DFT results

| formula | symmetry | system | theory | remark | result |
|---|---|---|---|---|---|
| an O vacancy near the interface of amorphous SiO2 on β-Ga2O3(-201) | - | 1.2 Å into the β-Ga2O3 from interface 2, at a site bonded to 3 Ga + 1 Si | HSE06 | one site in one model; not converged with the cell's size; this method missed its lab check; includes rebonding | mass-weighted displacement ΔQ between charge states +2 and 0 13.0 amu^½ Å |
| PtAl₂ | No. 225 | antisite mixing between the sublattices, long-range order parameter S = 0.74, with 1 fully ordered and 0 fully disordered | r²SCAN on PBEsol geometries | - | approx. Al share of PDOS(EF) 28 %; approx. Pt share of PDOS(EF) 72 % |
| amorphous In-Ga oxide (In:Ga = 1:2) | - | In atom (bonded to 5 O; 3.64 Å from the defect) at an O vacancy holding two H (charge +2; as one H on metal and a hydroxyl; the missing O was bonded to 3 Ga; nearest metals Ga at 1.8 Å, Ga at 2.3 Å, Ga at 2.7 Å, Ga at 3.0 Å and Ga at 3.0 Å) | r2SCAN | such values missed their lab check, which had only other elements; a learned potential made the glass; the sign means little, as η is near 1 | indium-115 quadrupolar coupling C_Q 279 MHz; asymmetry ηQ of the quadrupole coupling tensor 0.98 |
| 4H-SiC | - | S–Mg defect pair (S_C–Mg_Si), charge-state-specific ground-state geometry | HSE06 | not checked against measurements | CTL (+1/0) referenced to the valence band edge, cell volume changed hydrostatically by -1.5% 0.468 eV; CTL (+1/0) referenced to the valence band edge, cell volume changed hydrostatically by +1.5% 0.463 eV; ε(+1/0) − E_VBM at -2% biaxial (001) strain 0.441 eV; ε(+1/0) − E_VBM at +2% biaxial (001) strain 0.341 eV; (+1/0) charge transition level above the VBM at -1% strain under uniaxial stress along [100], most favorable defect orientation 0.433 eV; (+1/0) charge transition level above the VBM at +1% strain under uniaxial stress along [100], most favorable defect orientation 0.456 eV |
| amorphous In-Ga-Zn oxide (In:Ga:Zn = 3:2:1) | - | O atom (bonded to 1 In, 1 Ga and 1 Zn; 3.66 Å from the defect) at an O vacancy holding one H (charge -1; as H on metal; the missing O was bonded to 3 In; nearest metals In at 1.9 Å, In at 2.0 Å, In at 2.4 Å, In at 3.0 Å and Ga at 3.5 Å) | HSE06 on r²SCAN geometries | such values missed their lab check; a learned potential made the glass; metals trap two of the electrons, and in HSE06 such forms are almost never as stable as charge +1 | NQCC C_Q for ¹⁷O 6.20 MHz |
| formation of PtO(CH₃)₂(CO)₂ and N₂ from Pt(CH₃)₂(CO)₂ and N₂O by gas-phase O-atom transfer | - | - | ωB97X-D3(BJ) | a species has a lower, rearranged form | d(Pt–O) of the new bond in the first product 1.82 angstrom; Mayer bond order between the newly bonded Pt and O atoms in the first product 1.32; q_Hirshfeld(Pt) in product 1 0.49 e |
| GaN | - | Mn–Ca defect pair (Mn_Ga–Ca_Ga), spin state with total moment 4 μB for defect charge -1 and 5 μB for defect charge -2 | HSE06 | the pair isn't bound at some charges; such values missed their lab check | reorganization energy in charge state -1, from the optimized geometry of charge state -2 0.71 eV; Huang–Rhys factor in charge state -1, starting from the geometry of charge state -2 13; effective vibrational energy ħΩ of the charge -1 state along the -1/-2 configuration coordinate 48 meV; reorganization energy in charge state -2, from the optimized geometry of charge state -1 0.76 eV; Huang–Rhys factor in charge state -2, starting from the geometry of charge state -1 15; effective vibrational energy ħΩ of the charge -2 state along the -1/-2 configuration coordinate 45 meV |
| bare Ru(0001) surface | - | band of the rock of CH3 bonded to C (mixed with the skeletal bend at N bonded to two C and Ru; the 5th highest in wavenumber of 5 such; one mode per cell) at the reacting site after the step SiH3(NiPr2) → SiH3* + NiPr2*, supercell cross-section 1.0 nm² | r²SCAN+rVV10 | not checked against measurements; the product may have lower forms | IR intensity per cell with the field normal to the surface 0.0 km/mol |